Relaxed structures from a DFT study of Ti on Si's site at the perfect screw dislocation in Si (Fd-3m)

They can include metastable forms and reference structures, such as a clean host or a free molecule. Learned potentials proposed many of the starting structures, and made any amorphous part.

The defect in the dipole's cell (Si575Ti, charge +2), relaxed in r2SCAN:
576
Lattice="20.3435 -18.8596 1.9249 19.8426 18.8596 -1.9245 0 0 15.3992" pbc="T T T"
Si 28.894 9.818 -0.952
Si 13.283 8.965 -0.702
Si 26.663 9.065 -0.739
Si 13.277 6.608 -0.633
Si 15.501 9.771 -0.558
Si 24.409 13.009 -0.577
Si 17.765 5.875 -0.471
Si 24.453 5.919 -0.546
Si 19.984 6.679 -0.461
Si 19.974 9.038 -0.5
Si 22.196 9.841 -0.543
Si 15.499 12.131 -0.522
Si 22.187 12.202 -0.485
Si 17.717 12.932 -0.444
Si 17.793 3.519 -0.33
Si 17.692 15.289 -0.303
Si 19.902 16.105 -0.285
Si 13.566 -0.45 0.045
Si 15.733 0.362 -0.035
Si 39.036 0.389 0.022
Si 19.832 18.458 -0.028
Si 5.586 0.441 0.086
Si 29.072 0.341 0.27
Si 32.298 0.515 0.266
Si 24.655 -3.502 0.381
Si 13.5 -2.809 0.361
Si 5.482 2.786 0.365
Si 34.57 3.55 0.442
Si 26.873 -2.694 0.525
Si 11.314 -3.697 0.647
Si 32.349 2.831 0.634
Si 7.714 3.509 0.611
Si 11.305 -6.016 0.724
Si 7.709 5.884 0.703
Si 29.151 -6.663 0.824
Si 30.024 6.673 0.856
Si 30.023 9.033 0.927
Si 9.053 -6.682 1.047
Si 9.925 6.651 1.046
Si 9.927 9.014 0.961
Si 27.784 5.958 1.143
Si 31.369 -5.894 1.174
Si 27.794 3.621 1.192
Si 12.162 9.758 1.183
Si 25.548 9.848 1.229
Si 31.359 -3.515 1.264
Si 12.201 2.677 1.345
Si 14.41 5.839 1.334
Si 25.543 12.214 1.298
Si 6.756 -2.662 1.381
Si 16.631 6.642 1.431
Si 23.331 6.701 1.389
Si 16.625 9.001 1.381
Si 23.321 9.062 1.364
Si 18.846 9.803 1.425
Si 14.379 12.916 1.393
Si 4.539 -3.486 1.504
Si 33.582 -2.774 1.534
Si 25.596 2.776 1.502
Si 14.423 3.482 1.485
Si 21.11 5.902 1.468
Si 18.835 12.161 1.475
Si 21.052 12.966 1.463
Si 10.279 -0.547 1.606
Si 18.921 2.736 1.624
Si 21.134 3.543 1.597
Si 21.022 15.322 1.612
Si 25.574 0.415 1.786
Si 16.784 -0.428 1.944
Si 23.389 -0.38 1.885
Si 2.182 0.416 1.915
Si 12.4 0.354 1.881
Si 18.993 0.384 1.888
Si 33.552 -0.432 1.954
Si 6.666 -0.338 2.033
Si 35.751 0.385 1.982
Si 19.151 -16.118 2.202
Si 21.363 -15.306 2.214
Si 21.289 -3.531 2.199
Si 16.832 -2.782 2.182
Si 23.499 -2.722 2.242
Si 21.348 -12.948 2.344
Si 19.099 -6.686 2.34
Si 21.317 -5.886 2.347
Si 14.619 -3.583 2.29
Si 35.676 2.73 2.31
Si 4.357 3.574 2.291
Si 16.905 -12.186 2.392
Si 23.566 -12.147 2.413
Si 16.89 -9.833 2.436
Si 23.569 -9.787 2.442
Si 19.11 -9.041 2.389
Si 14.632 -5.939 2.426
Si 14.686 -12.964 2.491
Si 25.798 -6.626 2.504
Si 10.148 -2.769 2.515
Si 12.416 -9.084 2.633
Si 25.789 -8.982 2.576
Si 12.415 -6.736 2.636
Si 28.053 -3.496 2.56
Si 31.158 3.557 2.635
Si 28.035 -5.862 2.693
Si 8.809 2.867 2.657
Si 31.156 5.905 2.735
Si 28.857 0.548 2.791
Si 8.702 0.562 2.935
Si 28.895 9.833 2.903
Si 7.932 -5.863 3.037
Si 11.058 5.845 3.036
Si 32.511 -6.75 3.097
Si 28.919 2.858 3.067
Si 26.673 6.703 3.124
Si 26.667 9.065 3.127
Si 7.939 -3.494 3.158
Si 30.259 -2.766 3.21
Si 11.058 3.48 3.181
Si 13.284 6.624 3.221
Si 13.281 8.984 3.151
Si 24.449 5.925 3.308
Si 19.971 9.032 3.347
Si 15.503 9.777 3.293
Si 22.193 9.835 3.304
Si 15.497 12.136 3.328
Si 24.405 12.999 3.262
Si 24.47 3.567 3.424
Si 17.759 5.868 3.376
Si 19.979 6.673 3.385
Si 22.184 12.195 3.362
Si 17.715 12.937 3.409
Si 34.707 -3.584 3.452
Si 3.387 -2.718 3.486
Si 15.565 2.698 3.465
Si 22.256 2.767 3.539
Si 17.782 3.509 3.514
Si 36.921 -2.782 3.565
Si 17.689 15.294 3.553
Si 19.899 16.106 3.573
Si 26.806 -0.339 3.687
Si 3.229 -0.378 3.833
Si 20.113 -0.399 3.834
Si 36.897 -0.43 3.846
Si 15.605 0.356 3.823
Si 22.307 0.414 3.792
Si 13.379 -0.456 3.927
Si 5.396 0.436 3.903
Si 39.093 0.388 3.869
Si 19.832 18.456 3.864
Si 32.517 0.375 3.952
Si 22.49 -16.093 4.114
Si 17.955 -3.562 4.121
Si 20.165 -2.751 4.094
Si 18.046 -15.33 4.167
Si 24.649 -3.483 4.224
Si 13.487 -2.8 4.209
Si 30.4 -0.55 4.153
Si 5.467 2.794 4.217
Si 18.018 -12.972 4.297
Si 24.687 -12.931 4.34
Si 20.236 -12.172 4.281
Si 20.229 -9.813 4.316
Si 15.759 -6.713 4.339
Si 22.447 -6.651 4.295
Si 17.978 -5.917 4.26
Si 26.868 -2.664 4.338
Si 34.53 3.504 4.288
Si 15.765 -9.069 4.377
Si 22.45 -9.012 4.354
Si 24.668 -5.847 4.387
Si 32.309 2.703 4.439
Si 13.551 -12.213 4.462
Si 26.909 -12.15 4.507
Si 13.545 -9.865 4.518
Si 26.912 -9.796 4.515
Si 11.254 -3.521 4.461
Si 7.653 3.683 4.497
Si 11.264 -5.895 4.56
Si 7.667 6.001 4.568
Si 29.152 -6.691 4.679
Si 30.018 6.683 4.714
Si 29.142 -9.049 4.759
Si 9.93 9.016 4.812
Si 30.018 9.04 4.78
Si 9.048 -6.663 4.904
Si 9.92 6.66 4.891
Si 31.402 -6.028 5.008
Si 27.801 5.904 5.016
Si 31.413 -3.707 5.073
Si 27.806 3.536 5.086
Si 12.163 9.754 5.054
Si 25.535 9.867 5.074
Si 25.53 12.223 5.149
Si 6.764 -2.694 5.202
Si 12.212 2.647 5.223
Si 14.41 5.828 5.185
Si 23.322 6.704 5.239
Si 16.627 8.996 5.23
Si 23.316 9.064 5.213
Si 4.543 -3.502 5.343
Si 14.432 3.465 5.342
Si 21.103 5.905 5.316
Si 16.632 6.635 5.282
Si 18.848 9.801 5.276
Si 18.839 12.162 5.325
Si 14.38 12.906 5.252
Si 21.059 12.968 5.313
Si 33.592 -2.811 5.388
Si 25.584 2.787 5.354
Si 21.126 3.548 5.444
Si 8.679 0.531 5.457
Si 18.913 2.738 5.47
Si 21.03 15.327 5.463
Si 25.674 0.436 5.608
Si 6.559 -0.372 5.74
Si 16.783 -0.431 5.747
Si 23.455 -0.371 5.726
Si 18.975 0.384 5.712
Si 33.663 -0.458 5.774
Si 2.192 0.413 5.824
Si 35.825 0.363 5.819
Si 12.297 0.324 5.876
Si 16.825 -2.781 6.024
Si 19.172 -16.119 6.054
Si 21.381 -15.311 6.064
Si 14.613 -3.586 6.136
Si 21.292 -3.526 6.05
Si 23.506 -2.714 6.094
Si 35.678 2.706 6.143
Si 4.355 3.572 6.149
Si 21.358 -12.954 6.195
Si 16.891 -12.202 6.244
Si 19.105 -9.045 6.242
Si 19.098 -6.687 6.194
Si 21.317 -5.884 6.198
Si 14.67 -12.998 6.349
Si 23.576 -12.154 6.264
Si 16.883 -9.844 6.289
Si 23.569 -9.797 6.291
Si 25.789 -6.655 6.348
Si 14.632 -5.94 6.268
Si 25.794 -9.017 6.419
Si 12.407 -6.719 6.44
Si 28.007 -3.512 6.377
Si 8.816 2.753 6.365
Si 12.409 -9.074 6.459
Si 28.012 -5.876 6.533
Si 10.159 -2.88 6.508
Si 31.127 3.495 6.462
Si 31.139 5.864 6.571
Si 30.356 -0.588 6.652
Si 10.261 -0.574 6.783
Si 28.89 9.828 6.755
Si 7.915 -5.86 6.896
Si 30.249 -2.898 6.909
Si 11.04 5.84 6.88
Si 26.654 6.735 6.945
Si 32.511 -6.758 6.982
Si 7.91 -3.494 7.037
Si 28.899 2.791 7.022
Si 11.026 3.473 7.004
Si 13.283 8.958 7.003
Si 26.655 9.082 6.961
Si 13.277 6.603 7.07
Si 15.503 9.764 7.143
Si 24.411 13.004 7.123
Si 17.768 5.874 7.23
Si 24.443 5.929 7.154
Si 19.987 6.677 7.24
Si 19.976 9.037 7.2
Si 22.198 9.839 7.158
Si 15.5 12.122 7.179
Si 22.188 12.2 7.215
Si 34.705 -3.598 7.309
Si 3.404 -2.722 7.332
Si 15.585 2.705 7.326
Si 24.457 3.571 7.277
Si 17.715 12.931 7.261
Si 36.912 -2.787 7.425
Si 22.245 2.769 7.385
Si 17.797 3.518 7.372
Si 17.685 15.29 7.406
Si 19.896 16.103 7.422
Si 26.627 -0.38 7.644
Si 32.366 0.313 7.627
Si 22.286 0.413 7.61
Si 3.356 -0.379 7.703
Si 13.57 -0.448 7.746
Si 20.082 -0.4 7.669
Si 36.86 -0.439 7.732
Si 15.738 0.363 7.666
Si 39.048 0.383 7.739
Si 19.814 18.454 7.698
Si 5.582 0.439 7.791
Si 20.156 -2.752 7.941
Si 28.728 0.567 7.854
Si 22.488 -16.092 7.979
Si 18.043 -15.336 8.008
Si 17.945 -3.559 7.968
Si 18.017 -12.98 8.143
Si 20.234 -12.178 8.126
Si 22.44 -6.662 8.144
Si 17.968 -5.917 8.109
Si 24.639 -3.505 8.073
Si 13.502 -2.806 8.062
Si 5.481 2.784 8.068
Si 34.518 3.472 8.115
Si 24.689 -12.931 8.201
Si 20.226 -9.82 8.164
Si 15.755 -9.075 8.227
Si 22.446 -9.02 8.201
Si 15.748 -6.716 8.19
Si 24.66 -5.865 8.233
Si 26.854 -2.699 8.2
Si 32.299 2.647 8.242
Si 13.529 -12.219 8.307
Si 11.315 -3.694 8.348
Si 7.712 3.507 8.312
Si 26.903 -12.134 8.406
Si 13.526 -9.854 8.362
Si 26.907 -9.785 8.392
Si 11.305 -6.012 8.426
Si 7.707 5.881 8.404
Si 29.142 -6.687 8.521
Si 29.142 -9.047 8.61
Si 30.02 6.675 8.559
Si 30.023 9.035 8.629
Si 9.922 6.645 8.747
Si 9.923 9.008 8.662
Si 9.051 -6.675 8.751
Si 31.366 -5.951 8.855
Si 31.356 -3.597 8.917
Si 27.756 3.697 8.914
Si 27.765 6.014 8.856
Si 12.157 9.751 8.887
Si 25.549 9.847 8.939
Si 12.202 2.678 9.046
Si 14.41 5.84 9.038
Si 25.544 12.214 9.003
Si 6.757 -2.663 9.081
Si 16.633 6.64 9.132
Si 23.332 6.702 9.096
Si 16.626 8.998 9.083
Si 23.321 9.062 9.067
Si 18.847 9.801 9.126
Si 14.373 12.897 9.093
Si 4.54 -3.49 9.205
Si 33.564 -2.822 9.233
Si 25.575 2.795 9.204
Si 14.424 3.482 9.187
Si 21.112 5.902 9.172
Si 18.836 12.159 9.176
Si 21.053 12.964 9.164
Si 10.281 -0.546 9.306
Si 18.925 2.736 9.329
Si 21.139 3.543 9.306
Si 21.021 15.32 9.314
Si 25.489 0.432 9.498
Si 33.441 -0.48 9.572
Si 23.329 -0.381 9.591
Si 2.169 0.412 9.631
Si 12.402 0.355 9.582
Si 18.998 0.385 9.599
Si 16.789 -0.428 9.65
Si 6.668 -0.339 9.735
Si 35.664 0.349 9.657
Si 19.154 -16.123 9.906
Si 21.364 -15.309 9.917
Si 21.28 -3.538 9.897
Si 16.834 -2.782 9.885
Si 23.488 -2.723 9.937
Si 21.347 -12.952 10.046
Si 19.091 -6.697 10.04
Si 21.308 -5.894 10.046
Si 14.62 -3.583 9.991
Si 35.643 2.699 9.993
Si 4.354 3.571 9.993
Si 16.881 -12.218 10.089
Si 23.564 -12.151 10.115
Si 16.877 -9.857 10.135
Si 23.564 -9.793 10.142
Si 19.098 -9.056 10.089
Si 14.632 -5.939 10.127
Si 14.658 -13.021 10.183
Si 25.786 -6.638 10.201
Si 28.017 -3.518 10.233
Si 10.149 -2.767 10.216
Si 12.415 -9.083 10.334
Si 25.782 -8.991 10.275
Si 12.416 -6.734 10.337
Si 28.748 0.598 10.293
Si 31.161 3.481 10.281
Si 28.018 -5.88 10.384
Si 8.809 2.868 10.357
Si 31.158 5.849 10.411
Si 8.704 0.563 10.635
Si 28.896 9.833 10.606
Si 7.931 -5.861 10.741
Si 28.911 2.87 10.748
Si 11.058 5.846 10.738
Si 32.501 -6.758 10.8
Si 30.234 -2.837 10.816
Si 26.668 9.067 10.843
Si 7.941 -3.492 10.86
Si 11.058 3.481 10.882
Si 13.282 6.629 10.925
Si 26.677 6.705 10.855
Si 13.277 8.991 10.858
Si 24.452 5.926 11.018
Si 19.972 9.031 11.049
Si 15.503 9.775 10.994
Si 22.193 9.834 11.007
Si 15.495 12.133 11.03
Si 24.406 12.997 10.965
Si 34.692 -3.609 11.15
Si 24.48 3.568 11.144
Si 17.76 5.867 11.078
Si 19.98 6.672 11.088
Si 22.185 12.194 11.063
Si 17.712 12.938 11.108
Si 3.387 -2.72 11.186
Si 15.567 2.698 11.167
Si 17.784 3.509 11.218
Si 36.896 -2.785 11.272
Si 26.785 -0.333 11.348
Si 22.265 2.766 11.251
Si 17.682 15.296 11.251
Si 19.894 16.107 11.271
Si 30.219 -0.607 11.532
Si 3.232 -0.379 11.536
Si 15.608 0.356 11.526
Si 22.317 0.415 11.525
Si 13.381 -0.456 11.628
Si 20.121 -0.398 11.552
Si 36.789 -0.433 11.562
Si 32.391 0.328 11.611
Si 5.398 0.436 11.605
Si 39.019 0.378 11.582
Si 19.815 18.458 11.552
Si 22.485 -16.096 11.819
Si 17.957 -3.564 11.823
Si 20.17 -2.752 11.799
Si 18.019 -15.349 11.86
Si 24.645 -3.484 11.917
Si 13.488 -2.8 11.91
Si 5.468 2.795 11.917
Si 18.004 -12.989 11.994
Si 24.685 -12.934 12.041
Si 20.224 -12.182 11.979
Si 20.222 -9.821 12.016
Si 15.758 -6.72 12.038
Si 22.441 -6.656 11.994
Si 17.976 -5.921 11.96
Si 26.861 -2.659 12.019
Si 34.505 3.483 11.975
Si 15.759 -9.079 12.075
Si 22.444 -9.018 12.053
Si 24.663 -5.85 12.084
Si 32.284 2.671 12.132
Si 13.541 -12.235 12.15
Si 26.908 -12.152 12.208
Si 13.541 -9.881 12.213
Si 26.909 -9.798 12.215
Si 11.255 -3.521 12.161
Si 7.654 3.685 12.198
Si 11.265 -5.895 12.26
Si 7.668 6.004 12.268
Si 29.141 -6.692 12.376
Si 30.031 6.657 12.399
Si 29.138 -9.049 12.458
Si 9.929 9.024 12.513
Si 30.023 9.02 12.47
Si 9.049 -6.663 12.606
Si 9.921 6.666 12.592
Si 31.386 -6.014 12.705
Si 27.826 5.858 12.729
Si 31.349 -3.685 12.77
Si 27.86 3.471 12.825
Si 12.157 9.778 12.757
Si 25.536 9.867 12.784
Si 6.766 -2.693 12.902
Si 12.211 2.647 12.923
Si 14.409 5.829 12.885
Si 23.324 6.703 12.945
Si 16.626 8.997 12.931
Si 23.317 9.063 12.917
Si 25.53 12.224 12.854
Si 14.376 12.914 12.95
Si 4.545 -3.503 13.043
Si 14.431 3.466 13.04
Si 21.105 5.905 13.02
Si 16.631 6.636 12.982
Si 18.848 9.802 12.974
Si 18.84 12.162 13.021
Si 21.059 12.969 13.011
Si 33.553 -2.848 13.079
Si 25.618 2.772 13.065
Si 8.682 0.532 13.155
Si 18.916 2.737 13.173
Si 21.13 3.547 13.15
Si 21.032 15.328 13.157
Si 25.767 0.428 13.347
Si 6.564 -0.371 13.439
Si 23.52 -0.37 13.446
Si 18.978 0.384 13.423
Si 33.493 -0.509 13.502
Si 16.786 -0.432 13.451
Si 2.181 0.414 13.516
Si 12.295 0.324 13.575
Si 35.687 0.362 13.559
Si 16.827 -2.783 13.724
Si 19.148 -16.127 13.752
Si 21.363 -15.319 13.763
Si 14.615 -3.588 13.835
Si 21.303 -3.524 13.752
Si 23.522 -2.714 13.799
Si 4.353 3.574 13.847
Si 21.349 -12.961 13.893
Si 16.88 -12.213 13.94
Si 19.101 -9.049 13.941
Si 19.099 -6.689 13.894
Si 21.319 -5.884 13.899
Si 35.642 2.717 13.85
Si 14.657 -13.014 14.042
Si 23.568 -12.159 13.963
Si 16.879 -9.851 13.987
Si 23.564 -9.802 13.99
Si 25.781 -6.661 14.045
Si 14.632 -5.943 13.966
Ti 30.872 -0.613 14.02
Si 25.789 -9.021 14.119
Si 12.407 -6.724 14.138
Si 27.969 -3.518 14.071
Si 8.817 2.755 14.064
Si 12.41 -9.081 14.154
Si 28.001 -5.878 14.23
Si 10.159 -2.88 14.207
Si 31.153 3.493 14.177
Si 31.149 5.862 14.268
Si 10.261 -0.575 14.482
Si 7.915 -5.859 14.596
Si 30.178 -2.903 14.643
Si 11.041 5.843 14.579
Si 26.67 6.711 14.646
Si 32.498 -6.725 14.689
Si 7.91 -3.494 14.737
Si 28.989 2.636 14.743
Si 11.026 3.476 14.702
Si 34.695 -3.588 15.009
Si 3.406 -2.72 15.027
Si 15.582 2.704 15.023
Si 24.474 3.56 14.979
Si 36.906 -2.783 15.121
Si 22.257 2.764 15.085
Si 22.318 0.409 15.315
Si 3.36 -0.376 15.39
Si 20.103 -0.399 15.37
Si 26.832 -0.368 15.381
Si 36.84 -0.433 15.42
Si 20.164 -2.75 15.641
Si 22.484 -16.091 15.675
Si 18.022 -15.345 15.707
Si 17.95 -3.557 15.668
Si 18.007 -12.984 15.841
Si 20.228 -12.182 15.824
Si 22.444 -6.66 15.845
Si 17.971 -5.915 15.809
Si 24.689 -12.928 15.899
Si 20.225 -9.821 15.863
Si 15.757 -9.072 15.926
Si 22.446 -9.02 15.901
Si 15.75 -6.714 15.888
Si 24.667 -5.862 15.934
Si 13.535 -12.215 16.005
Si 26.905 -12.128 16.105
Si 13.529 -9.853 16.059
Si 26.912 -9.776 16.091
Si 29.148 -9.029 16.31
